## interstitial O at the 180° domain wall on (010) in polar orthorhombic (Pca21) HfO2, defect of charge -2 at (0, 0, 0.5) in paraelectric parent coordinates, one per 53 Å² of wall, tetragonal pattern unreversed, polar layers unshifted, oxygen staying within its cation tetrahedron as the wall advances
PBEsol on r2SCAN+rVV10 geometries results
remark: not checked against measurements
barrier for the same area of wall without the defect: 0.234 eV

## Y in place of Hf paired with a vacancy of O at the 180° domain wall on (010) in polar orthorhombic (Pca21) Hf0.5Zr0.5O2, with the tetragonal pattern kept and the polar layers in register, cations ordered in planes that alternate along c, charge +1, defect at (0, 0, 0) and (0.25, -0.25, -0.25) of the non-polar parent's cell, 3-fold O site, one defect per 53 Å² of wall, wall moving with oxygen staying in its cation tetrahedron
HSE06 on r2SCAN+rVV10 geometries results
remark: not checked against measurements
barrier for the same area of wall without the defect: 0.145 eV

## vacant O site at the 180° domain wall lying in the (100) plane of the polar o-phase (Pca2₁) of Hf0.5Zr0.5O2, X_2^- mode keeps its sign across the DW, polar layers unshifted, [001] layered cation ordering, q = +2, O_3c site at (0.25, 0.75, 0.25) in the nonpolar reference cell, 1 defect/51 Å² of DW, DW motion by O shifts inside the cation tetrahedra
HSE06 on r2SCAN+rVV10 geometries results
remark: not checked against measurements; depends on the cell's width
barrier for the same area of wall without the defect: 0.297 eV

## La substituting for Hf at the 180° domain wall on (010) in ferroelectric orthorhombic (Pca2_1) HfO2, with the tetragonal pattern reversed and the polar layers in register, which is locally Pbca, charge -1, defect at (0, 0, 0) of the non-polar parent's cell, one defect per 53 Å² of wall, wall moving with oxygen staying in its cation tetrahedron
LDA on r2SCAN+rVV10 geometries results
remark: not checked against measurements
barrier for the same area of wall without the defect: 1.975 eV

## Y in place of Hf paired with a vacancy of O at the 180° domain wall on (100) in polar orthorhombic (Pca21) HfO2, with the tetragonal pattern kept and the polar layers in register, charge +1, defect at (0.5, 0, 0.5) and (0.25, -0.25, 0.25) of the non-polar parent's cell, 3-fold O site, one defect per 51 Å² of wall, wall moving with oxygen staying in its cation tetrahedron
PBEsol on r2SCAN+rVV10 geometries results
remark: not checked against measurements; depends on the cell's width
barrier for the same area of wall without the defect: 0.321 eV

## Al in place of Hf at the 180° domain wall on (010) in polar orthorhombic (Pca21) HfO2, with the tetragonal pattern reversed and the polar layers in register, which is locally Pbca, at +1% biaxial strain across the polar axis, charge -1, defect at (0, 0, 0) of the non-polar parent's cell, one defect per 53 Å² of wall, wall moving with oxygen crossing the cation plane
HSE06 on r2SCAN+rVV10 geometries results
remark: not checked against measurements
barrier for the same area of wall without the defect: 0.973 eV

## La_Hf–V_O complex at the 180° (010) domain wall in orthorhombic Pca2_1 Hf0.5Zr0.5O2, wall retaining the tetragonal pattern and polar-layer alignment and moving with O kept inside its cation tetrahedron, layer-by-layer cation order along [001], q = +1, defect at reduced coordinates (0, 0, 0) and (0.25, -0.25, -0.25) of the nonpolar parent structure, 3-fold oxygen site, 53 Å² of wall per defect
PBEsol on r2SCAN+rVV10 geometries results
remark: not checked against measurements
barrier for the same area of wall without the defect: 0.127 eV

## a proton bound to O at the 180° domain wall on (010) in polar orthorhombic (Pca21) Hf0.5Zr0.5O2, with the tetragonal pattern kept and the polar layers in register, cations ordered in planes that alternate along c, charge +1, defect at (0.25, 0.75, 0.25) of the non-polar parent's cell, 3-fold O site, one defect per 53 Å² of wall, wall moving with oxygen staying in its cation tetrahedron
HSE06 on r2SCAN+rVV10 geometries results
remark: not checked against measurements
barrier for the same area of wall without the defect: 0.145 eV